Simulation summary

r2SCAN+rVV10 gives NaMgPSO3·9H2O in P21 an elastic constant C46 of 0.5 GPa.

r2SCAN+rVV10 gives Ba3YSb3 in C2/c a slope of Eg versus pressure of -27.3 meV/GPa, a computed bandgap volume deformation potential αV of 0.95 eV, a computed direct band gap deformation potential ∂Eg,dir/∂ln V of 1.49 eV and a bulk modulus under hydrostatic loading of 35.0 GPa.